With HSE06+D3, we obtain for selenium monosulfide (SeS) (P1) a theoretical energy band gap of 2.65 eV.